With HSE06 on r2SCAN geometries, we obtain for Zn₂SnO₄ (P₄₁₂₂):Mo_Zn 12.5%, 3.1×10²¹ cm⁻³ (charge-neutral periodic doping, site bonded to 6 oxygen atoms, cell fixed to the undoped r2SCAN lattice, no spin-orbit interaction) (remark: not checked against measurements; one dopant per cell can't show mixed charge states) a n/N_D of 1.

With DD-PBE0 on HSE06 geometries, we obtain for Al on La's site next to Zr on La's site in hexagonal La2O3 [P-3m1] (charge 0, spin 1/2, about Cs symmetry, nucleus: Al with 4 O at 1.78 to 1.84 Å, 1 Zr at 3.12 Å and 2 La at 3.23 Å, part of the defect, 3.12 Å from the atom with the most spin) (remark: this charge is never the stable one) an e²qQ/h of ²⁷Al of 10.0 MHz and a local spin population from Voronoi analysis of 0.009 electrons.

Calculations on the reaction of adsorbed NH with adsorbed O to give adsorbed OH and adsorbed N on the (0001) surface of Ti₅Si₃ terminated by both Si and Ti with harmonic transition-state theory on optB88-vdW//rev-vdW-DF2 (remark: the same calculation in rev-vdW-DF2 missed its lab check on barriers; the program warned about an electronic state; an adsorbed atom has sunk below the surface; a much lower path may exist) yield a log10 k_fwd (s⁻¹ per site, unit coverages) at 200 °C of -23.2, a log10 k_fwd (s⁻¹ per site, unit coverages) at 300 °C of -17.0, a log10 k_fwd (s⁻¹ per site, unit coverages) at 400 °C of -12.5 and a log10 of the reverse rate constant in s⁻¹ at 300 °C, per site at unit coverages of -19.2.

With ωB97M-V/SMD//B3LYP-D4 with 12 explicit outer waters, we obtain for [Cu(NH₂OH)₂(H₂O)₄]^2+ + NH₂OH <=> [Cu(NH₂OH)₃(H₂O)₃]^2+ + H₂O (aqueous) (ligand, in any protonation state: hydroxylamine) (remark: this method missed its lab check; the method's mean absolute error on like measurements is 2.5 log units) a log₁₀ K_bind (25 °C) of 3.3 and a Δ_rG° at 25 °C of -19.0 kJ/mol.

With DFT-r2SCAN, we obtain for the Co-F pair (Co on Cu's site and F on Cu's site) in Cu [Fm-3m] (108-site supercell, 2.12 Å apart, on lattice sites 2.53 Å apart, sharing 2 host neighbours) (remark: this method missed its lab check on indium's pairs in Cu and Ag; a lower filling of the d orbitals may be missing) an E_bind (> 0 attractive, < 0 repulsive) of 0.063 eV.

With DD-RSH-CAM, we obtain for vanadium replacing niobium in ferroelectric LN (remark: this charge state isn't settled) a V–O nearest-neighbour bond length for charge -4 of 1.96 Å and an off-center displacement of V (charge state -4) of 0.08 Å.

Calculations on a Ga atom (bonded to 4 O; 3.78 Å from the defect) at an O vacancy (charge +2; the missing O was bonded to 3 Ga; nearest metals Ga at 2.0 Å, Ga at 2.5 Å, Ga at 3.1 Å, Ga at 3.5 Å and Ga at 3.5 Å) in non-crystalline Ga-Zn oxide of metal composition Ga:Zn = 2:1 with LAK on r2SCAN geometries (remark: such values missed their lab check; a learned potential made the glass) yield a C_Q (e²qQ/h) of ⁷¹Ga of 17.6 MHz.

With TASK on r2SCAN+rVV10 geometries, we obtain for a shorted capacitor of polar (Pca21) HfO2 (001) between Ti-ended TiN(111) electrodes (8 cation planes thick, rock-salt TiN strained to fit the film, abrupt single-domain model, polarization counted from cubic fluorite, with 1 O added for each outermost cation at its top interface) (remark: not checked against measurements) a difference in average electron barrier height of the two interfaces (polarization up minus down) of -0.56 eV.

Calculations on the Mo(C₆H₆)₂* → Mo(C₆H₆)* + C₆H₆* step on Si-terminated tetragonal-phase MoSi₂(112) at a N(CH₃)₂ pre-coverage of 3.6 nm⁻² (supercell area of 1.65 nm²) with rev-vdW-DF2 (remark: this method missed its lab check on clean surfaces' barriers; the barrier may be too high, as the path starts above the reactants' lowest state; only an estimate, as no saddle converged) yield a forward barrier E_a,fwd, referenced to the adsorbed reactant of 2.27 eV and a transition-state energy referenced to the vapor-phase reactant of 1.56 eV.

With r2SCAN+rVV10, we obtain for the band of the Si-O stretch of OH bonded to Si (mixed with the bend of OH bonded to Si; motion of the slab's own bonds; the higher in wavenumber of 2 such; one mode per cell) at the reacting site before the step O-H* + Hf(NEtMe)4 → O-Hf(NEtMe)3* + HNEtMe on amorphous SiO2 with 4.1 OH per nm² (1.5 nm² cell) (remark: one small patch, and a learned potential made the glass) a ⟨d⟩ of the stretching bonds of 1.596 Å, a Cartesian force constant of the bonded pair projected onto the bond axis of 32.1 eV/Å² and a contribution of the assigned motion to the band of 46 %.

With rev-vdW-DF2//r2SCAN+rVV10, we obtain for the reaction Ga(CH3)3(g) → Ga(CH3)2* + CH3* (dissociative adsorption; Ga(CH3)2 goes to the As atom and CH3 to the In atom) at two bonded surface atoms (bare In and bare As) on GaAs(110) clean surface (1.35 nm² supercell) (remark: not checked against measurements; the adsorbed state is at another site) an E_ads of the unreacted molecule (negative = bound) of -0.74 eV.

Calculations on gaseous RuI(CO) (name: carbonyliodoruthenium) with G0W0@ωB97X-D3(BJ)//ωB97X-D3(BJ) (remark: not checked against measurements; a ground state's spin is unsure) yield a binding energy of occupied level 13, counted from the highest, with levels of like energy grouped of 35.5 eV.